HSE06-D3(BJ)//r²SCAN+rVV10 predicts that the reaction La(tfac)2* + F* + Htfac(g) → La(tfac)3* + HF(g) (tfac = trifluoroacetylacetonate) at a top La atom (originally bonded to 9 F) on LaF3 (0001) (in-plane supercell area: 1.33 nm2) (remark: not checked against measurements; a state may be metastable) has a ligand uptake energy (negative = exothermic) of 0.57 eV.